Simulation summary

## (100)-oriented Na4InBr5 surface (I4/m, no. 87), 9.6 Å slab
HSE06 results
E_vac − E_CBM: 1.72 eV

## orthorhombic strontium stannate (Pnma, no. 62), Lu(Sr) center, 1 out of 8
LDA results
remark: doubtful: it includes the strain energy of another functional's geometry
substitutional energy: -0.23 eV

## (001)-oriented SrHN surface (Cmcm, no. 63), 8.1 Å slab
r2SCAN results
E_surf: 0.39 J m⁻²

## In6PAs2Sb3 (P3m1, no. 156), Ge(As) center (site 2 of 2), 1 out of 6
optB88-vdW results
substitutional energy: 0.88 eV

## (110)-oriented Ta3Ru4Al surface (P4/mmm, no. 123), 8.6 Å slab
r2SCAN+SOC results
average DOS within approximately ±0.2 eV of the Fermi level: 0.543 states/eV per atom

## TiIrGe (P-6m2, no. 187)
PBEsol results
average DOS within approximately ±0.2 eV of the Fermi level: 0.650 states/eV per atom
average band velocity magnitude at EF: 4.335 10⁵ m/s
Voigt–Reuss–Hill shear modulus: 84.42 GPa
Young's modulus E in the Hill approximation: 223.6 GPa
elastic stiffness coefficient c11: 390.6 GPa
elastic stiffness coefficient c12: 236.7 GPa

## Hf2ZrS3Se3 (P31m, no. 157), 2D form, 1 layer thick
r2SCAN+D3(BJ) results
CBM effective mass: 0.44 m_e

## Sn5Ge8C (Cm, no. 8), In(Sn) center (site 5 of 5), 1 out of 15
r2SCAN results
substitutional energy: 0.15 eV

## (010)-oriented Zr3TiVN5 surface (Imm2, no. 44), 6.7 Å slab
r2SCAN results
remark: not the ground state
average DOS within approximately ±0.2 eV of the Fermi level: 0.356 states/eV per atom
spin polarization around the Fermi energy: 25.68 %
largest local spin magnetic moment μ_spin: 1.872 Bohr magnetons

## Sr4CuNi3Ge2Si2 (Fmm2, no. 42)
PBEsol results
formation energy per atom: -0.47 eV per atom

## (100)-oriented KLiCrO4 surface (I-4, no. 82), 11.0 Å slab
r2SCAN results
IP: 5.83 eV

## AcAuAsH (P3m1), neutral Au interstitial, 32-atom cell, from the pure elements
optPBE-vdW results
remark: doubtful: it includes the strain energy of another functional's geometry
E_f: 2.33 eV

## vanadyl molybdate (P4/n, no. 85), Br(O) center (2-fold site), 1 out of 20
HSE06 results
remark: doubtful
total spin magnetic moment of the cell: 3 Bohr magnetons
largest local spin magnetic moment μ_spin: 1.481 Bohr magnetons

## HfTi2Sb (P2_1/m, no. 11)
PBEsol results
average DOS within approximately ±0.4 eV of the Fermi level: 0.783 states/eV per atom

## NbMnRu2 (C2/m, no. 12)
HSE06 results
calculated band gap: 0.00 eV

## Ti5Al2C3 (R-3m)
SOGGA results
average DOS within approximately ±0.4 eV of the Fermi level: 0.351 states/eV per atom

## YAuSi (P-6m2, no. 187), Si(Au)^{0} center, 36-site supercell
PBEsol results
remark: doubtful: it relaxed to a cell whose proportions differ from the given one's by over 8%
average DOS within approximately ±0.4 eV of the Fermi level: 0.517 states/eV per atom

## RhCo3 (P63/mmc), Ir substituting for Co, 1 in 18
PBEsol+DMFT results
largest long-lived d-shell local moment in the paramagnetic state: 0.802 Bohr magnetons
largest instantaneous d-shell magnetic moment: 1.650 Bohr magnetons

## (10-11)-oriented hexagonal lanthanum oxide surface, 5.9 Å slab
PBEsol results
IP: 3.06 eV

## palladium silicide (P31m, no. 157)
revTPSS results
average DOS within approximately ±0.4 eV of the Fermi level: 0.225 states/eV per atom

## Cs3RbCa2H8 (Amm2)
WC results
remark: doubtful: it includes the strain energy of another functional's geometry
formation energy per atom: -0.36 eV per atom

## Fe8Co2Si (C2/m), (100) surface, 13.7 Å film
HSE06 results
total magnetic moment per atom: 2.40 μB per atom

## Sn2GeSi9 (P1), neutral Sn vacancy (next to 4 Si), 24-atom cell, from the pure elements
r2SCAN-L results
remark: doubtful: it includes the strain energy of another functional's geometry
E_f: 3.01 eV

## CsRb4I5 (R-3m, no. 166), Tl(Rb) center (site 2 of 2), 1 out of 12
HSE06 results
calculated largest eigenvalue gap in the neighborhood of the Fermi level: 4.580 eV
calculated energy of the lowest unoccupied state relative to the highest occupied state: 4.580 eV

## Nb5Ag (P2/m, no. 10)
PBEsol results
calculated band gap: 0.00 eV

## nickel disilicide (Fm-3m, no. 225)
AM05 results
average DOS within approximately ±0.4 eV of the Fermi level: 0.324 states/eV per atom

## CdInSbTe (R3m, no. 160), As(Sb) center, 1 out of 7
HISS+SOC results
calculated largest eigenvalue gap in the neighborhood of the Fermi level: 0.794 eV
calculated energy of the lowest unoccupied state relative to the highest occupied state: 0.794 eV

## (110)-oriented V2Mn3Al surface (P4/mmm, no. 123), 8.1 Å slab
r2SCAN results
remark: doubtful
average nearest-neighbor distance: 2.571 angstrom
separation of the film's two opposite outermost atomic planes: 6.675 angstrom
minimum nearest-neighbour distance: 2.547 angstrom

## AuAsTe4 (C2/m)
PET-OMat-S (machine-learned potential) results
B0: 23 GPa

## (101)-oriented Ra2TeH2 surface (I4/mmm, no. 139), 8.5 Å slab
PBEsol results
E_vac − E_CBM: 0.85 eV

## CV2 (P-3m1, no. 164), Sn(V) center, Sn doping level: 5.56%
r2SCAN results
a: 2.899 angstrom
unit-cell edge length c: 4.561 angstrom
average of the 3 shortest interatomic distances from the doping site: 2.287 angstrom
ΔV_atom/V_atom: 2.853 %

## CaRhIn4 (Pmma, no. 51), Sn(In) center (next to 2 Ca, 8 In and 2 Rh), 1 out of 16
PBEsol+DMFT results
largest long-lived d-shell local moment in the paramagnetic state: 0.035 Bohr magnetons
largest instantaneous d-shell magnetic moment: 1.124 Bohr magnetons